Calculated properties

Task: estimate the r²SCAN result for Ga5In2P7 (R3m) (remark: without LO-TO splitting).
Answer: highest optical phonon frequency at Γ 387 cm⁻¹

Task: estimate the LDA result for Pb5Si3 (Amm2) (remark: without LO-TO splitting).
Answer: highest optical phonon frequency at Γ 453 cm⁻¹

Q: What does rVV10 give for O8PtSSe (Cm) ((010) plane strained biaxially by -1.6%) (remark: without LO-TO splitting)?
A: The highest optical phonon frequency at Γ is 1258 cm⁻¹.

Q: What does PBEsol give for AlCoMn2 (F-43m) ((110) plane strained biaxially by -1.5%) (remark: doubtful; without LO-TO splitting)?
A: The highest optical phonon frequency at Γ is 404 cm⁻¹.